Computed values

At the HSE level, NiPdAg₄ [No. 47] shows a lowest zone-centre optic mode frequency (negative when imaginary) of 53.97 cm^-1.

According to GGA-PBEsol, AgCNS [No. 160] has a lowest zone-centre optic mode frequency (negative when imaginary) of 67.16 cm^-1, an average high-frequency dielectric constant of 3.804, a mean long-wavelength refractive index of 1.950 and an optical anisotropy Δn (ne − no) of 0.306.

According to GGA-PBEsol, CuInSiS₄ [No. 82] (biaxially strained by +0.5% in the (001) plane) has a lowest zone-centre optic mode frequency (negative when imaginary) of 83.55 cm^-1, an average high-frequency dielectric constant of 7.234 and a mean long-wavelength refractive index of 2.690.

At the LDA level, Te₂Se [No. 186] (at p = 6 GPa) shows a lowest zone-centre optic mode frequency (negative when imaginary) of 40.71 cm^-1.

According to GGA-PBEsol, Cs₂NaIrCl₆ [No. 225] (+1.6% uniaxial deformation along [110], cell otherwise fixed) has a lowest zone-centre optic mode frequency (negative when imaginary) of 40.07 cm^-1, an average high-frequency dielectric constant of 3.308 and a mean long-wavelength refractive index of 1.819.

According to HISS, Cs₂HgSiSe₄ [No. 121] has a lowest zone-centre optic mode frequency (negative when imaginary) of 31.64 cm^-1.

At the GGA-PBEsol level, PbCl₂ [No. 11] (biaxially strained by +1% in the (100) plane) shows a lowest zone-centre optic mode frequency (negative when imaginary) of 40.19 cm^-1.

At the MACE-MPA-0 (machine-learned potential) level, Na₂TeO₃ [No. 150] shows a lowest zone-centre optic mode frequency (negative when imaginary) of -58.62 cm^-1.